amorphous InGaZnO4, Ga atom (bonded to 4 O; to 5 O without the defect; 2.19 Å from the defect) at an O vacancy (charge +2; the missing O was bonded to 2 In, 1 Ga and 1 Zn; nearest metals Ga at 2.2 Å, Zn at 2.4 Å, In at 2.4 Å, In at 3.0 Å and Zn at 3.4 Å) by LAK on r2SCAN geometries (remark: such values missed their lab check; a learned potential made the glass) => quadrupole coupling C_Q of ⁷¹Ga 26.0 MHz